Q: What does r²SCAN on HSE06 geometries give for Al on Hf's site next to F on O's site in monoclinic HfO2 (P21/c) (charge +1, spin 1/2, on the O site with 3 Hf at a mean 2.08 Å, about C1 symmetry, nucleus: O with 3 Hf at 2.05 to 2.15 Å, 2.67 Å from the atom with the most spin) (remark: a lower, rearranged state exists; in a test radical the isotropic part was over 25% off the all-electron value)?
A: The isotropic ¹⁷O HFCC is -13.9 MHz and the ¹⁷O axial hyperfine parameter b with A∥ = a + 2b is -14.1 MHz.

Q: What does HSE06 give for Be on Ga's site in wurtzite GaN (P63mc) (net spin 1 μB at charge 0 and 0 μB at charge -1) (remark: this level is far from its measurements)?
A: The ε(0/−) − E$_v$ is 0.42 eV and the E$_c$ − ε(0/−) is 2.80 eV.
In experiments on GaN (P63mc), the defect level above the valence band is 250 meV (for Be, acceptor, optical, approximate, photoluminescence). In experiments on GaN (wurtzite, P63mc), the defect level above the valence band is 250 meV (for Be, acceptor, Ga site).

Task: estimate the HSE06 on r²SCAN geometries result for an O atom (bonded to 2 In and 1 Ga; 2.87 Å from the defect) at an O vacancy (charge +2; the missing O was bonded to 3 In and 1 Zn; nearest metals In at 2.2 Å, In at 2.6 Å, Zn at 2.7 Å, In at 2.7 Å and In at 3.3 Å) in a-InGaZnO (In:Ga:Zn = 2:1:1) (remark: such values missed their lab check; a learned potential made the glass; includes a lasting rearrangement of the glass).
Answer: C_Q(¹⁷O) 3.69 MHz

Q: What does B2GP-PLYP-D3(BJ)//ωB97X-D3(BJ) give for the WOF$_3$(AsH$_3$)⁻ + F dissociation channel of electron attachment to an isolated WOF$_4$(AsH$_3$) molecule (remark: not checked against measurements; a ground state's spin is unsure)?
A: The reaction threshold energy from thermochemistry at 0 K is 3.99 eV.